{"formula": "NbRh", "sg": "Pmma", "case": "r2SCAN structure, axes b < c < a", "xc": "r2SCAN+SOC", "Sharvin conductance per unit area through the (111) plane [×10¹⁵ S/m²]": 1.02}
{"formula": "adsorbed Mo(C6H6)2 on bare Ru(0001)", "case": "not dissociated, surface concentration 0.99E14 cm-2", "xc": "r2SCAN+rVV10", "remark": "partly dissociated, with a bond stretched by over 18%; at best metastable, as a reacted form is lower in r2SCAN+rVV10", "q_ads (Bader, net) [e]": -0.31, "change in surface work function due to the adsorbate [eV]": -1.80}
{"formula": "reaction SiC* → C* + Si* on Ru/Si-terminated CsCl-type RuSi(110)", "xc": "harmonic transition-state theory on RPBE//rev-vdW-DF2", "200 °C forward rate constant, log10(k/s⁻¹)": 5.4, "300 °C forward rate constant, log10(k/s⁻¹)": 6.7, "400 °C forward rate constant, log10(k/s⁻¹)": 7.6, "log10 of the reverse rate constant in s⁻¹ at 300 °C, per site at unit coverages": 10.5}
{"formula": "post-reactive complex in the gas-phase abstraction reaction of MoF5 with SiH3 to give MoF4 and SiH3F", "case": "S = 1", "xc": "PW6B95-D3(BJ)//ωB97X-D3(BJ)", "remark": "not checked against measurements", "enthalpy at 298 K with respect to the infinitely separated reactants [kJ mol⁻¹]": -284.7}
{"formula": "gaseous LuH2", "case": "name: lutetium dihydride", "xc": "ωB97M-V without VV10//ωB97X-D3(BJ)", "remark": "not checked against measurements", "mean static electronic polarizability volume α′ [Å³]": 12.6}
{"formula": "gaseous MoF3(NH2)", "case": "name: amidotrifluoromolybdenum", "xc": "ωB97X-D3(BJ)", "q_Hirshfeld(Mo) [e]": 0.91, "lowest Hirshfeld (stockholder) charge at any one fluorine centre [e]": -0.28, "Hirshfeld charge of the most positive fluorine atom [e]": -0.27, "Hirshfeld charge on the NH2 ligand [e]": -0.09, "Hirshfeld spin on Mo": 1.63, "minimum F atomic spin population (Hirshfeld)": 0.07}
{"formula": "InGaZnO4 (amorphous, quench rate = 270 K/ps)", "case": "In atom (bonded to 6 O; 2.08 Å from the defect) at an O vacancy holding one H (charge +1; as H on metal; the missing O was bonded to 1 In, 1 Ga and 2 Zn; nearest metals Ga at 1.9 Å, Zn at 2.0 Å, In at 2.1 Å, Zn at 2.6 Å and Ga at 3.5 Å)", "xc": "LAK on r2SCAN geometries", "remark": "such values missed their lab check, which had only other elements; a learned potential made the glass", "¹¹⁵In quadrupolar coupling constant C_Q [MHz]": 268}
{"formula": "bare Cu(111) slab", "case": "reaction Hf(NMe2)4 → Hf(NMe2)3* + NMe2* (Hf(NMe2)4 = tetrakis(dimethylamido)hafnium) at a full inhibitor layer of butanethiol (bound by BuSH → C4H9S* + ½ H2; 6.1 per nm²), less one molecule per cell,, at a gas pressure of 10 Pa, in a 1.48 nm² simulation cell", "xc": "transition-state theory on rev-vdW-DF2//r2SCAN+rVV10", "remark": "not checked against measurements; a surface atom is drawn up, over an unknown barrier; from a constrained structure, not a true saddle; its electronic state is in doubt; the final products' energy is unknown; with estimated vibrations", "log10 of the net turnover frequency in s⁻¹ at 150 °C, neglecting competing reactions": -50.0, "log10 of the net turnover frequency in s⁻¹ at 250 °C, neglecting competing reactions": -41.5, "log10 of the net turnover frequency in s⁻¹ at 350 °C, neglecting competing reactions": -35.6}
{"formula": "tetragonal (P42/nmc) Hf0.5Zr0.5O2 with Gd on 12.5% of the cation sites and Nb on 12.5% of the cation sites", "case": "stress-free, one quasi-random Hf12Zr12Gd4Nb4O64 cell", "xc": "DFT-LDA", "remark": "not checked against measurements", "average ion-clamped dielectric constant ε_∞": 5.46}
{"formula": "Cu2O(100) with 5.6 bridging OH per nm² (a model of copper's native oxide)", "case": "reaction O-H* + Ru(tmm)(CO)3 → O-Ru(CO)3(tmm·H)* (Ru(tmm)(CO)3 = tricarbonyl(trimethylenemethane)ruthenium), 1.43 nm² cell", "xc": "rev-vdW-DF2//r2SCAN+rVV10", "remark": "not checked against measurements", "adsorbed-product state energy with respect to the isolated reactants [eV]": -0.14}
{"formula": "gas-phase reaction Mo(CO)5(NCMe) → Mo(CO)5 + MeCN", "case": "NCMe: acetonitrile", "xc": "ωB97M(2)//PBE0-D3(BJ)", "remark": "this method missed its lab check", "BDE_298 [kJ mol⁻¹]": 130.0}
{"formula": "gaseous Nb(OH)3", "case": "name: trihydroxoniobium", "xc": "binary-encounter-Bethe (BEB) theory on Hartree-Fock orbitals with an ωB97M-V threshold", "remark": "not checked against measurements; Hartree-Fock's electronic state may differ from DFT's; a ground state's spin is unsure", "peak value of the total electron ionisation cross-section Q_ion [Å²]": 10.7, "electron ionization (EI) cross-section peak energy [eV]": 82}
{"formula": "β-Si3N4(0001) terminated with 6.0 NH2 and 6.0 NH groups per nm²", "case": "reaction N-H* + InMe3 → N-InMe2* + CH4 (first ligand exchange), surface cell area 1.50 nm²", "xc": "rev-vdW-DF2//r2SCAN+rVV10", "remark": "r2SCAN+rVV10 missed its lab check on barriers", "activation barrier from the adsorbed state [eV]": 1.26, "transition-state energy relative to the separated reactants [eV]": 0.38, "reverse barrier height with respect to the products in their adsorbed state [eV]": 1.29}
{"formula": "acac* + O* → CH3C(O)CHC(CH2)O* + OH* on the Co(0001) surface", "case": "acac: acetylacetonate", "xc": "RPBE//rev-vdW-DF2", "remark": "not checked against measurements", "ΔE_rxn (species adsorbed separately) [eV]": 0.40}
{"formula": "NiSi", "sg": "Pnma", "case": "0.2 at.% excess Ni", "xc": "PBEsol + dilute-defect thermodynamics", "remark": "the same calculation in r2SCAN missed its lab check on diffusion in compounds; a lower path may exist", "Q_eff (E_f + E_m) for diffusion via Ni vacancies, ∥ a, 300 °C [eV]": 4.67, "effective activation energy for diffusion along a via the Ni antisite-vacancy pair at 300 °C (formation + migration) [eV]": 2.46, "effective activation energy for diffusion along a via the Si antisite-vacancy pair at 300 °C (formation + migration) [eV]": 8.31}
{"formula": "reaction of the F⁻ anion with Si(GeH3)F2–GeH3 (model compound for SiGe) that cleaves the Si–Ge linkage in water", "case": "associative pathway, 3 additional explicit waters, etchant concentration 1 mol/L", "xc": "ωB97M-V/SMD//B3LYP-D4", "remark": "this method missed its lab check; ωB97M-V's barriers for Ge and SiGe are far above those from measured etch rates", "ΔG‡(25 °C, largest rise from reactants or any earlier minimum) [kJ mol⁻¹]": 40.0, "per-bond log10 TST rate (rate in s⁻¹) for 1 M etchant at T = 25 °C": 5.8, "log10 of the bimolecular Eyring rate constant per bond (L mol⁻¹ s⁻¹, 25 °C, dilute limit)": 7.1}
{"formula": "In-Ga-Zn oxide (amorphous, 1:2:1 metal atomic ratio)", "case": "O atom (bonded to 1 In and 2 Ga at 1.83 to 2.08 Å), pristine structure from quench run 4", "xc": "HSE06 on r2SCAN geometries", "remark": "such values missed their lab check; a learned potential made the glass", "¹⁷O quadrupole coupling constant (C_Q) [MHz]": 6.07}
{"formula": "cleavage of the Sb(NH2)2–NH2 bond in gas-phase Sb(NH2)3", "xc": "B2GP-PLYP-D3(BJ)//ωB97X-D3(BJ)", "remark": "not checked against measurements", "bond dissociation energy at 0 K [eV]": 2.89}
{"formula": "OH-terminated amorphous Al2O3 (7.2 OH nm⁻²)", "case": "surface O atom (bonded to 3 Al; accepting an H bond from O; 2.9 Å below the adsorbate-free surface's top heavy atom) beside intact adsorbed SiCl4, surface coverage 0.90 nm⁻²", "xc": "HSE06 ΔSCF on r2SCAN+rVV10 geometries", "remark": "its lab check passed, but had no case like this; one small patch, and a learned potential made the glass; the surface is metastable, as it has a lower form; a bond of the surface opens", "BE(O 1s) relative to E_vac of the surface prior to adsorption (single-line experimental calibration) [eV]": 535.89, "O 1s relative binding energy (substrate line set to zero) [eV]": -0.10}
{"formula": "fragmentation of gaseous In(SiH3)2 into In(SiH3) and SiH3⁻ upon electron capture", "xc": "CCSD(T)//ωB97X-D3(BJ)", "remark": "not checked against measurements", "thermodynamic threshold (T = 0 K) [eV]": -0.19}
{"formula": "the reaction ZnI2* → ZnI* + I* on Mo(110)", "xc": "rev-vdW-DF2", "remark": "this method missed its lab check; a bond is so stretched that an adsorbate may be little more than its pieces; the barrier may be far too high, as the path may not begin at the reactant's lowest pose; the path may not begin at the reactant's pose; no saddle, as the path falls straight to the products", "barrier along the proposed path, relative to the adsorbed reactant [eV]": 0.77}
{"formula": "amorphous InGaO_x (In/Ga = 1/5)", "case": "O atom (bonded to 3 Ga at 1.85 to 1.96 Å) (the lower in coupling of 2 such), pristine structure from quench run 1", "xc": "LAK on r2SCAN geometries", "remark": "such values missed their lab check; a learned potential made the glass", "¹⁷O quadrupole coupling constant (C_Q) [MHz]": 4.44}
{"formula": "In-Ga-Zn oxide (amorphous, 1:3:6 metal atomic ratio)", "case": "Ga atom (bonded to 4 O; 3.96 Å from the defect) at an O vacancy holding one H (charge -1; as H on metal; the missing O was bonded to 1 Ga and 3 Zn; nearest metals Zn at 1.4 Å, Zn at 1.4 Å, Zn at 1.6 Å, Zn at 3.4 Å and Zn at 3.4 Å)", "xc": "LAK on r2SCAN geometries", "remark": "such values missed their lab check; a learned potential made the glass; metals trap two of the electrons, and in HSE06 such forms are almost never as stable as charge +1", "⁷¹Ga quadrupole coupling C_Q (eQV_zz/h) [MHz]": -20.9}
{"formula": "In-Ga-Zn oxide (amorphous, 4:2:3 metal atomic ratio)", "case": "In atom (bonded to 6 O at 2.12 to 2.23 Å), pristine structure from quench run 5", "xc": "r2SCAN meta-GGA", "remark": "such values missed their lab check, which had only other elements; a learned potential made the glass", "¹¹⁵In quadrupolar coupling constant C_Q [MHz]": -114, "asymmetry parameter η of the electric field gradient tensor": 0.20}